DFT results

cubic ZnTe (space group #216), Al_Zn–Al_Zn center, q = 0, point group Cs; HSE06 at r2SCAN's lattice; bond length Al-Al (at the defect, 64-site cell, one k-point): 2.549 Å